Calculated properties

* low-density amorphous InGaZnO<sub>4</sub> (5.53 g/cm³), O atom (bonded to 2 In and 1 Ga; 3.36 Å from the defect) at an O vacancy holding two H (charge 0; as two H on metals; the missing O was bonded to 1 In and 2 Ga; nearest metals Ga at 1.6 Å, In at 2.2 Å, Ga at 2.5 Å, Zn at 2.9 Å and Ga at 3.6 Å): r²SCAN (remark: not checked against measurements; a learned potential made the glass; with the core hole its sign may differ) initial-state O 1s core-level shift (CLS) from the mean O binding energy in the defect-free film 0.03 eV, initial-state O 1s core-level binding energy shift relative to the same atom in the defect-free structure -0.02 eV